Computed values

- (0001) face of beta-Si3N4 carrying 6.0 NH2 and 6.0 NH groups per square nanometer, etch step (*N)2(*NH)TiF + HF(g) + H2O(g) → (*N)2TiF2···*NH2 + H2O(g) (HF adding across the Ti-N back bond (to *NH), with H2O as the proton's relay; Ti in place of the reacting Si atom), 1.50 nm² cell: r²SCAN+rVV10 (remark: not checked against measurements) co-adsorption energy of both molecules before reaction (negative if bound) -1.30 eV, reaction energy (from the separated reactants to the separated products) -1.05 eV, reaction energy (from the separated reactants to the adsorbed products, before desorption) -1.47 eV, desorption energy of the gaseous product 0.43 eV
- gaseous InH3(NH2Me): PBE0-D3(BJ) dipole moment 4.71 D, HOMO energy -7.28 eV, calculated HOMO-LUMO gap 6.54 eV, zero-point energy 222.9 kJ/mol, standard entropy at 298 K 339 J/(mol K), harmonic wavenumber of the strongest infrared band 1754 cm-1